crystal	space group	case	theory	result
BaCu2P4	I4/mmm	-	DFT-r2SCAN	phonon-limited basal-plane resistivity at 300 K 71.24 μΩ cm; c-axis electron-phonon resistivity at 300 K 97.47 μΩ cm; electron-phonon coupling parameter 0.594; mean free path of electrons at 300 K 8.626 nm
LaAu4In	F-43m	on the lattice of LaCu4In	DFT-PBEsol	density of states N(E) averaged over approximately E_F ± 0.2 eV 0.270 states/eV per atom